Y2LuAu5 (space group Amm2)
functional: PET-OMAD-S (machine-learned potential)
remark: doubtful: the cell and its end members may not have kept one structure
ΔE_mix vs. P-62m Y3Au5 and P-62m Lu3Au5: 3.229 meV atom⁻¹